Calculated properties

PET-MAD-S 1.6 (machine-learned potential) run on Mg3Pb4S7 in R-3m, +0.75% uniaxial strain along [0001] finished: lowest ω_opt(Γ) (< 0 if imaginary) = 30.26 cm-1
r2SCAN meta-GGA run on LaCoPoO6 in P312, no. 149, +4.5% (0001) biaxial strain finished: lowest ω_opt(Γ) (< 0 if imaginary) = 107.6 cm-1
GGA-PBEsol run on Mo3WO12 in Cm finished: lowest ω_opt(Γ) (< 0 if imaginary) = -32.65 cm-1
GGA-PBEsol run on HfZrO4 in P-4m2 finished: lowest ω_opt(Γ) (< 0 if imaginary) = 98.33 cm-1, direction-averaged optical dielectric constant = 5.365, long-wavelength index of refraction (isotropic average) = 2.316, birefringence Δn (ne − no) = -0.115
GGA-PBEsol run on Cd2Hg4STe5 in P3m1, no. 156 finished: lowest ω_opt(Γ) (< 0 if imaginary) = 14.92 cm-1
PET-OMat-S (machine-learned potential) run on K3Na6As2P in Immm, no. 71 finished: lowest ω_opt(Γ) (< 0 if imaginary) = 41.32 cm-1
GGA-PBEsol run on molybdenum monoarsenide in P4/nmm, no. 129 finished: lowest ω_opt(Γ) (< 0 if imaginary) = 137.2 cm-1, basal-plane ρe-ph at 300 K = 21.32 μΩ cm, phonon-limited electrical resistivity ρc at 300 K = 23.29 μΩ cm, total EPC strength λ = 0.605, 300 K electron mean free path = 4.438 nm
DFT-LDA run on ordered InP0.25As0.5Sb0.25 in P-4m2, no. 115 finished: lowest ω_opt(Γ) (< 0 if imaginary) = 37.87 cm-1
r2SCAN+rVV10 run on InSiTe3 in C2/m, no. 12 finished: lowest ω_opt(Γ) (< 0 if imaginary) = 40.17 cm-1
PET-OMAD-S (machine-learned potential) run on MgPbS2 in C2/m, no. 12 finished: lowest ω_opt(Γ) (< 0 if imaginary) = 37.23 cm-1
GGA-PBEsol run on PtNiGe2Si2 in R-3m, no. 166, uniaxially strained by +2.4% along [0001], zero transverse strain finished: lowest ω_opt(Γ) (< 0 if imaginary) = 56.48 cm-1
HSE06 hybrid DFT run on K3Cd2Cl7 in I4/mmm, on the lattice of Rb3Cd2Cl7 finished: lowest ω_opt(Γ) (< 0 if imaginary) = -32.64 cm-1